DFT results

r²SCANh predicts that Sr3W2O9 (strontium tungsten oxide) (C2, monoclinic) has a net spin moment of 0.00 μB per atom.
HSEsol predicts that CdAlSiAs3 (P2_1, monoclinic) has a net spin moment of 0.00 μB per atom.
DFT (PBEsol) predicts that Ti6CoBi2 (P-62m) has a net spin moment of 0.00 μB per atom.
r2SCAN meta-GGA predicts that BaCa2Ge3O9 (P-1, triclinic) has a net spin moment of 0.00 μB per atom.
HSE06 hybrid DFT gives ThHf3Zr4O16 (thorium hafnium zirconium oxide) (I-4m2, tetragonal) a net spin moment of 0.00 μB per atom.
r²SCAN+rVV10 predicts that ScInS2 (scandium indium sulfide) (R-3m, rhombohedral) has a net spin moment of 0.00 μB per atom.
r2SCAN meta-GGA predicts that Cu2AlBSe4 (I-4) has a net spin moment of 0.00 μB per atom.
DFT (PBEsol) gives lanthanum monoxide (LaO) (Fm-3m, cubic) a net spin moment of 0.00 μB per atom.
r2SCAN meta-GGA gives Li4Cu3Ge2C6 (P3) a net spin moment of 0.00 μB per atom.
r2SCAN meta-GGA gives pyrochlore indium disilicate a net spin moment of 0.00 μB per atom.
r2SCAN meta-GGA gives Tl3Ta4O12 (thallium tantalum oxide) (R-3m, rhombohedral) a net spin moment of 0.00 μB per atom.
r²SCAN+rVV10 predicts that Pb2Se5 (C2) has a net spin moment of 0.00 μB per atom.
r2SCAN meta-GGA gives YAl2C2 (P-3m1) a net spin moment of 0.00 μB per atom.
r²SCAN+rVV10 predicts that LiCd5As3Se (Ibca) has a net spin moment of 0.00 μB per atom.
r²SCANh predicts that KHI2 (P2_1/c, monoclinic) has a net spin moment of 0.00 μB per atom.
r2SCAN meta-GGA predicts that Ta2IrC (tantalum iridium carbide) (R-3m, rhombohedral) has a net spin moment of 0.00 μB per atom.